| Formula | Symmetry | Theory | Result |
|---|---|---|---|
| LiBaNpSe₃ | Cmcm | r2SCAN+rVV10 | Np magnetic moment 3.73 μ_B |
| Na3AgU2Se6 | C2/m | r2SCAN+rVV10 | U magnetic moment 2.03 μ_B |
| LaMnCo₂ | Pmmn | r2SCAN meta-GGA | La magnetic moment -0.19 μ_B; Mn magnetic moment 3.42 μ_B; Co magnetic moment 1.68 μ_B |
| CdNpMoO₆ | P4₂nm | r2SCAN+U | Np magnetic moment 1.36 μ_B; Mo magnetic moment 1.00 μ_B |
| Ti₃Co₄In | P4/mmm | r2SCAN meta-GGA | Co magnetic moment 1.27 μ_B |
| Fe2CoPt2 | C2/m | r2SCAN meta-GGA | Fe magnetic moment 3.22 μ_B; Co magnetic moment 2.01 μ_B; Pt magnetic moment 0.37 μ_B |
| NaUCl4 | C2/m | r2SCAN+rVV10 | U magnetic moment 2.67 μ_B |
| Ba₁₂Ag₆Zn | Im3̄ | r2SCAN meta-GGA | Zn magnetic moment 0.49 μ_B |
| MoNi₁₂Al₃ | P4/mmm | r2SCAN meta-GGA | Mo magnetic moment -0.03 μ_B |
| AgNiF2 | R-3m | r2SCAN+U+rVV10 | Ni magnetic moment 1.73 μ_B; F magnetic moment 0.10 μ_B |
| C₆HN₂OS₄ | Fdd2 | r2SCAN+rVV10 | O magnetic moment 0.05 μ_B |
| Mn₂Fe₃Cr(PO₄)₆ | P1 | r2SCAN+U | Cr magnetic moment 1.82 μ_B |